Calculated properties

initially unpassivated cubic TaN(100) with fluorine adsorbed to an areal density of 15.6 atoms/nm², surface unit cell of 0.77 nm² | r²SCAN+rVV10 (remark: a rebuilt layer, which a real surface needn't reach; r2SCAN+rVV10's magnetism here may be an artefact; the slab may be too thin; the starting surface has a lower form) | mean net Bader charge on added F coordinated to 2 Ta and lying more than 0.6 Å below at least one of them -0.77 e | avg. F-Ta bond length (added F bonded to 2 Ta, ≥1 of them over 0.6 Å above it) 2.085 Å
rearranged OH-terminated amorphous SiO2 after adsorption of 1.4 HCl/nm², surface unit cell of 1.45 nm² | r²SCAN+rVV10 (remark: a rebuilt layer, which a real surface needn't reach; one patch of a glass that a learned potential made) | q_H from Bader charge analysis, averaged over added H with 1 O in the first coordination shell 0.63 e | average H–O bond length of added H bonded to 1 O 0.969 Å
H adsorbed on clean RuAl(110), coverage 4.0 nm⁻², surface unit cell of 1.00 nm² | r²SCAN+rVV10 (remark: r2SCAN+rVV10's magnetism here may be an artefact) | q_H from Bader charge analysis, averaged over added H with 2 Ru in the first coordination shell -0.41 e | average H–Ru bond length of added H bonded to 2 Ru 1.807 Å
initially clean diamond(100)-(2×1) with symmetric dimers after adsorption of 7.9 O atoms per nm², surface unit cell of 1.01 nm² | r²SCAN+rVV10 (remark: a rebuilt layer, which a real surface needn't reach; r2SCAN+rVV10's magnetism here may be an artefact) | q_O from Bader charge analysis, averaged over added O with 2 C in the first coordination shell -0.89 e | average O–C bond length of added O bonded to 2 C 1.503 Å
a-TiO2(101) (a = anatase), initially bare, with 5.2 O per nm² each replaced by 2 Cl, surface unit cell of 1.16 nm² | r²SCAN+rVV10 | q_Cl from Bader charge analysis, averaged over added Cl with 1 Ti in the first coordination shell -0.48 e | average Cl–Ti bond length of added Cl bonded to 1 Ti 2.227 Å
fluorine-covered MgO(111) starting from 13.1 bridge-bonded F per nm², after 1.1 substitutions per nm² of one O by 2 F, surface unit cell of 0.92 nm² | r²SCAN+rVV10 (remark: a rebuilt layer, which a real surface needn't reach) | mean net Bader charge on added F coordinated to 5 Mg and lying more than 0.6 Å below at least one of them -0.94 e | avg. F-Mg bond length (added F bonded to 5 Mg, ≥1 of them over 0.6 Å above it) 2.153 Å
AlN(0001) with 75% of the surface Al atoms terminated by NH2 and 25% by NH3, after adsorption of 6.0 HF/nm², surface unit cell of 1.00 nm² | r²SCAN+rVV10 (remark: the polar slab has an unscreened field) | q_F from Bader charge analysis, averaged over added F with 1 Al in the first coordination shell -0.90 e | average F–Al bond length of added F bonded to 1 Al 1.701 Å
single-layer MoS2 after substitution of 0.7 S/nm² by O, surface unit cell of 1.40 nm² | r²SCAN+rVV10 | q_O from Bader charge analysis, averaged over added O with 3 Mo in the first coordination shell -1.05 e | average O–Mo bond length of added O bonded to 3 Mo 2.082 Å